Calculated properties

Crystal & Symmetry & Functional & Effective mass of electrons [m_0] & lab value \\
\hline
fcc Ar & #225 & vdW-DF3-opt1 & 0.54 & electron mass = 0.5 m_e (solid, from Wannier series of Xe impurity, impurity exciton spectra) \\
NaIF & I4/mmm & r²SCAN & 0.60 & - \\